{"formula": "the reaction TiBr2* + H* → TiBr* + HBr* on Si-terminated C49-TiSi2(021) (axes a < c < b)", "xc": "r²SCAN+rVV10//rev-vdW-DF2", "remark": "the same calculation in rev-vdW-DF2 missed its lab check", "activation barrier from the separately adsorbed reactants [eV]": 1.71}